SevenNet-0 (machine-learned potential) predicts that Nb2Mn3Co (R-3m) has a volume of 13.2 Å³ per atom.